According to r2SCAN meta-GGA, monoclinic WMgYNaO₆ [P2₁] has an elastic constant (C46) of 0.0 GPa. At the r2SCAN meta-GGA level, orthorhombic Y-Mg-In-Sn compound YMgInSn [Pmmm] shows an elastic constant (C11) of 116 GPa, an elastic constant (C12) of 43.9 GPa, an elastic constant (C13) of 39.0 GPa, an elastic constant (C22) of 93.0 GPa, an elastic constant (C23) of 36.1 GPa and an elastic constant (C33) of 83.9 GPa. According to r2SCAN meta-GGA, hexagonal La-Rh-Pt-In compound La₃Rh₂PtIn₃ [P-62m] has an elastic constant (C11) of 122 GPa, an elastic constant (C12) of 71.1 GPa, an elastic constant (C13) of 79.9 GPa, an elastic constant (C33) of 128 GPa and an elastic constant (C44) of 40.2 GPa. According to r2SCAN meta-GGA, triclinic Na₄SiO₄ [P-1] has an elastic constant (C44) of 32.3 GPa, an elastic constant (C55) of 38.9 GPa, an elastic constant (C66) of 37.2 GPa, an elastic constant (C14) of -4.7 GPa, an elastic constant (C15) of 10.9 GPa and an elastic constant (C16) of -2.0 GPa.